First-principles data

the transition state for diffusion of N into the Ni/Si-terminated NiSi(111) surface, axes b < a < c, the most weakly bound atom of an adsorbed layer of 5.2 N atoms/nm² (4 per cell), with the others left on the surface, between its most stable site up to 2.15 Å deep and that 2.15 to 4.3 Å deep; rev-vdW-DF2 (remark: the layer reconstructs the surface, and other reconstructions may be lower); max. host atom displacement (combined effect of all N in the cell) 1.62 Å; total host strain energy E_strain from all N atoms in the cell 3.43 eV
subsurface hydrogen occupying an interstitial position in Cu(110), 1.8 H nm⁻², minimum-energy subsurface site no deeper than 2.15 Å; rev-vdW-DF2; maximum displacement of the host atoms 0.09 Å; strain energy in the host matrix 0.07 eV
subsurface nitrogen occupying an interstitial position in Rh(111), 1.8 N nm⁻², minimum-energy subsurface site no deeper than 2.15 Å; rev-vdW-DF2; maximum displacement of the host atoms 0.35 Å; strain energy in the host matrix 1.31 eV